Q: What does r2SCAN give for Pu2N2Te in #139?
A: The mean Bader basin volume (Pu) is 18.6 Å³, the mean Bader basin volume (N) is 12.0 Å³ and the mean Bader basin volume (Te) is 36.0 Å³.